Formula & System & Functional & Remark & Mole fraction at the temperature giving a vapor pressure of 1 Torr \\
\hline
gaseous Fe2(C4H14NSi2)4 in the saturated vapor over solid Fe2(C4H14NSi2)4 (C4H14NSi2 has SMILES C[SiH](C)[N-][SiH](C)C) & molecular crystal, sp. gr. P-1, Z(primitive) = 1 & PBE0-D4//rev-vdW-DF2 & the same calculation in rev-vdW-DF2 missed its lab check on differences between like compounds; melting and decomposition are ignored; this method overstates metal-organics' vapor pressures, on average over tenfold; the crystal's bond lengths may be wrong, to judge by measurements & 0.79 \\
gaseous Al2(C5H10N)2(Me)4 in the saturated vapor over solid Al2(C5H10N)2(Me)4 (C5H10N has SMILES [NH-]C1CCCC1) & molecular crystal, P41212, Z = 4 (primitive cell) & PBE0-D4//rev-vdW-DF2 & the same calculation in rev-vdW-DF2 missed its lab check on differences between like compounds; melting and decomposition are ignored; this method overstates metal-organics' vapor pressures, on average over tenfold & 1 \\
gaseous Os2(C5Me5)2H4 in the saturated vapor over solid Os2(C5Me5)2H4 & P2/c molecular crystal with 2 formula units in the primitive unit cell & PBE0-D4//rev-vdW-DF2 & the same calculation in rev-vdW-DF2 missed its lab check on differences between like compounds; melting and decomposition are ignored; this method overstates metal-organics' vapor pressures, on average over tenfold; a very soft mode may overstate the entropy and pressure & 1 \\
gaseous InC6H13O3 in the saturated vapor over solid In2(C4H7O3)2(Me)4 (C4H7O3 has SMILES COC(=O)C(C)[O-]) & molecular crystal, space group P1, 1 formula unit per primitive cell & r2SCAN+rVV10//rev-vdW-DF2 & the same calculation in rev-vdW-DF2 missed its lab check on differences between like compounds; melting and decomposition are ignored; a very soft mode may overstate the entropy and pressure & 1e-05 \\
gaseous PtCCl2O in the saturated vapor over solid Pt2(CO)2Cl4 & P42/m molecular crystal with 2 formula units in the primitive unit cell & rev-vdW-DF2 & this method missed its lab check on differences between like compounds; melting and decomposition are ignored; this method overstates metal-organics' vapor pressures, on average over tenfold; this functional's sublimation energies depend on the pseudopotentials & 3.1e-15 \\
gaseous Be2Cl4 in the saturated vapor over solid BeCl2 & framework structure, space group I41/acd, 16 formula units per primitive cell & PBE0-D4//rev-vdW-DF2 & the same calculation in rev-vdW-DF2 missed its lab check on differences between like compounds; melting and decomposition are ignored & 0.39 \\
gaseous Au2(C10H17N2)2 in the saturated vapor over solid Au2(C10H17N2)2 (C10H17N2 has SMILES CC1(C)CC2CC(C)(C)[N-]C2=N1) & molecular crystal, orthorhombic, Pbca, Z = 4 & r2SCAN+rVV10//rev-vdW-DF2 & the same calculation in rev-vdW-DF2 missed its lab check on differences between like compounds; melting and decomposition are ignored & 1 \\
gaseous Cd2(C7H14NS2)4 in the saturated vapor over solid Cd2(C7H14NS2)4 (C7H14NS2 has SMILES CC(C)N(C(=S)[S-])C(C)C) & P21/c molecular crystal with 2 formula units in the primitive unit cell & r2SCAN-D4//rev-vdW-DF2 & the same calculation in rev-vdW-DF2 missed its lab check on differences between like compounds; melting and decomposition are ignored; this method overstates metal-organics' vapor pressures, on average over tenfold & 3.6e-05 \\